{"compound": "OH-terminated amorphous SiO2 (4.1 OH nm⁻²)", "system": "reaction O-H* + HfCp2Me2 → O-Hf(C5H5)2Me* + CH4 (HfCp2Me2 = bis(cyclopentadienyl)dimethylhafnium) at a full inhibitor layer of trimethoxy(propyl)silane (bound by Si(nPr)(OMe)3 + H* → SiC5H13O2* + CH4O; 2.8 per nm²), 1.45 nm² supercell, gas pressure 10 Pa", "method": "transition-state theory on HSE06-D3(BJ)//r2SCAN+rVV10", "remark": "not checked against measurements; from a constrained structure, not a true saddle; one patch of a glass that a learned potential made; the slab has a lower form; with estimated vibrations", "log10(k/s⁻¹) from the adsorbed state at 250 °C": -35.2}
{"compound": "NH2/NH-terminated amorphous Si3N4 (4.3 NH2/nm², 4.3 NH/nm²)", "system": "reaction N-H* + Ru(EtCp)2 → N-Ru(EtCp)* + EtCpH (Ru(EtCp)2 = bis(ethylcyclopentadienyl)ruthenium) at a full inhibitor layer of butyltrihydroxysilane (bound by Si(nBu)(OH)3 + NH2* → SiC4H11O3* + NH3; 3.4 per nm²), 1.16 nm² supercell, gas pressure 10 Pa", "method": "transition-state theory on optB88-vdW//r2SCAN+rVV10", "remark": "not checked against measurements; from a constrained structure, not a true saddle; its edge-sharing tetrahedra may be unusually reactive; one patch of a glass that a learned potential made; the slab has a lower form; with estimated vibrations", "log10(k/s⁻¹) from the adsorbed state at 250 °C": -48.8}
{"compound": "OH-terminated amorphous Al2O3 (7.2 OH nm⁻²)", "system": "reaction GeCl4 → GeCl3* + Cl*, 1.11 nm² supercell, gas pressure 10 Pa", "method": "transition-state theory on HSE06-D3(BJ)//r2SCAN+rVV10", "remark": "r2SCAN+rVV10 missed its lab check on sticking probabilities; a lower path may exist; includes a surface proton's move; one patch of a glass that a learned potential made; the saddle may be that of another motion; the slab has a lower form; with estimated vibrations", "log10(k/s⁻¹) from the adsorbed state at 250 °C": 4.3}
{"compound": "OH-terminated amorphous HfO2 (6.7 OH nm⁻²)", "system": "reaction O-H* + HfCp2Me2 → O-Hf(C5H5)Me2* + CpH (HfCp2Me2 = bis(cyclopentadienyl)dimethylhafnium) at a full inhibitor layer of trimethoxy(propyl)silane (bound by Si(nPr)(OMe)3 + H* → SiC5H13O2* + CH4O; 2.5 per nm²), 1.19 nm² supercell, gas pressure 10 Pa", "method": "transition-state theory on ωB97M-V//r2SCAN+rVV10", "remark": "not checked against measurements; from a constrained structure, not a true saddle; one patch of a glass that a learned potential made; other bonds change too; with estimated vibrations", "log10(k/s⁻¹) from the adsorbed state at 250 °C": -27.2}